Calculated properties

Task: estimate the PBEsol result for the (110) Fe2CoNi surface (P4/mmm) (t_film = 8.2 Å) (remark: doubtful: it includes the strain energy of another functional's geometry).
Answer: surface energy 2.26 J/m²

Task: estimate the PBE result for a neutral S vacancy (V_{S}) (next to 1 Hf and 2 Zr) in a sheet of HfZrTaS6 (27-atom supercell).
Answer: height between the outermost atoms 3.241 Å, mean outward shift of the defect site's first shell of neighbours 0.370 Å and largest shift of a host atom 0.432 Å

Task: estimate the RPBE result for the (010) B27 titanium monosilicide surface (t_film = 5.4 Å) (remark: doubtful: it includes the strain energy of another functional's geometry).
Answer: surface energy 1.71 J/m²

Task: estimate the PBEsol result for Pt substituting for Pd (Pt_{Pd}) in Co3Pd (P-6m2) (Pt doping level: 11.1%).
Answer: lattice constant a 2.567 Å, lattice constant c 8.144 Å, mean distance from the doped site to its 12 nearest neighbours 2.595 Å and change in volume per atom 0.270 %

Q: What does vdW-DF-C09 give for neutral interstitial H (H_{i}) in heptascandium decachloride (Sc7Cl10) (C2/m) (51-atom supercell)?
A: The density of states within about 0.4 eV of the Fermi level is 0.492 states/eV per atom.

Task: estimate the MACE-MPA-0 (machine-learned potential) result for Sn substituting for Pt (Sn_{Pt}) in CdPtF6 (R-3) (1/4 substitution).
Answer: substitution energy -5.75 eV

Q: What does PET-OMat-S (machine-learned potential) give for ordered In0.5Ga0.5Sb (Cm)?
A: The bulk modulus is 45 GPa.

Task: estimate the PBEsol result for a neutral native Zr interstitial (Zr_{i}) in ordered Hf0.25Zr0.75O2 (I-42m) (24-atom supercell).
Answer: theoretical widest gap near the Fermi level 2.329 eV and theoretical gap between filled and empty levels 0.624 eV

Task: estimate the PBE result for the (110) MnZn surface (Pm-3m) (t_film = 10.4 Å).
Answer: work function 4.43 eV

Q: What does r2SCAN give for Pb substituting for Sn (Pb_{Sn}) in ordered Si0.5Sn0.5 (P-6m2) (Pb doping level: 25%)?
A: The theoretical gap between filled and empty levels is 0.035 eV.

Task: estimate the PBEsol result for a neutral Na vacancy (V_{Na}) in NaMgBO3 (C2/c) (36-atom supercell) (remark: doubtful).
Answer: net spin moment of the cell 0.497 μB and largest spin moment on one atom 0.038 μB

Q: What does PBEsol give for the (100) surface of In2AlAs3 (I-4m2) (8.4 Å film)?
A: The electron affinity is 4.05 eV.